Computed values

| Crystal | Symmetry | Functional | Remark | Excess enthalpy over a mechanical mixture of P-1 Bi4O7 and P-1 Sb4O7 [meV per atom] |
|---|---|---|---|---|
| Bi3Sb5O14 | P1, no. 1 | HSE06 | doubtful: it includes the strain energy of another functional's geometry | 23.53 |
| BiSb7O14 | P1, no. 1 | HSE06 | doubtful: it includes the strain energy of another functional's geometry | -30.76 |